Simulation summary

Crystal; Case; Functional; DOS within ~0.2 eV of E_F [states/eV per atom]
Ni2AuGa; (100)-oriented film, about 9 Å thick (on the ordered crystal's own axes), with Pt for the outermost Ni; DFT-PBEsol; 0.513